{"formula": "alpha-Al2O3", "sg": "R-3c", "case": "Pt_{i}, charge -1, spin 1/2, about C1 symmetry, nucleus: Al with 5 O at 1.79 to 2.07 Å, 2.31 Å from the atom with the most spin", "xc": "DD-PBE0 on HSE06 geometries", "remark": "this charge is never the stable one", "²⁷Al CQ [MHz]": -11.5, "spin-up minus spin-down electron count in the atom's Voronoi cell [electrons]": 0.051}
{"formula": "AlN", "case": "V_{Al}–Zr_{Al} pair, charge -1, spin 1/2, about C1 symmetry, nucleus: Al with 4 N at 1.86 to 1.89 Å, 1.89 Å from the atom with the most spin", "xc": "r²SCAN on HSE06 geometries", "remark": "the sign means little, as η is near 1", "²⁷Al CQ [MHz]": -4.15}